Calculated properties

lattice diffusion of P in fcc Cu by r²SCAN (remark: this method missed its lab check) -> migration energy of the substitutional phosphorus–copper vacancy complex 0.62 eV, migration barrier of the P interstitial or interstitialcy 0.63 eV